First-principles data

Q: What does HSE06 give for model 2 of the a-SiO2/a-InGaZnO4 interface with a nearby O vacancy and added N (z = 6.6 Å into amorphous InGaZnO4, with z = 0 at interface 1) (remark: one site in one model; a metastable level; this method missed its lab check)?
A: The transition level above valence band of amorphous InGaZnO4 (0/-1) is 1.24 eV.

Task: estimate the HISS result for near-interface N_O in an a-Al2O3/a-InGaZnO4 stack (z = 0.2 Å into amorphous InGaZnO4, with z = 0 at interface 1) (remark: one site in one model; a metastable level in HSE06; the glass itself may hold the carrier; includes a wider rearrangement of the stack; the same calculation in HSE06 missed its lab check).
Answer: transition level above valence band of amorphous InGaZnO4 (+2/+1) 3.40 eV